Q: What does GGA-PBEsol give for the (100) surface of Mn4RhCo3 (I4/mmm) (4.0 Å film)?
A: The WF is 4.75 eV.